First-principles data

HSE06 gives O on N's site next to Zr on Al's site in wurtzite AlN (P63mc) (charge +1, spin 1/2, about Cs symmetry, nucleus: Al with 4 N at 1.86 to 1.90 Å, 3.19 Å from the atom with the most spin, mean of 2 alike) (remark: the isotropic part lacks core polarization) a smallest-magnitude principal value of the ²⁷Al hyperfine tensor of 13.6 MHz, an intermediate-magnitude principal value of the ²⁷Al hyperfine tensor of 14.2 MHz and a largest-magnitude principal value of the ²⁷Al hyperfine tensor of 17.5 MHz.
HSE06 predicts that a substitutional manganese impurity at the aluminum site (Mn$_{\mathrm{Al}}$) in α-Al$_{2}$O$_{3}$ (charge +1, spin 3/2, about C3 symmetry, nucleus: Al with 6 O at 1.85 to 1.97 Å, 3.49 Å from the atom with the most spin, mean of 3 alike) (remark: the isotropic part lacks core polarization) has a smallest-magnitude principal value of the ²⁷Al hyperfine tensor of 0.42 MHz, an intermediate-magnitude principal value of the ²⁷Al hyperfine tensor of 0.45 MHz and a largest-magnitude principal value of the ²⁷Al hyperfine tensor of 1.99 MHz.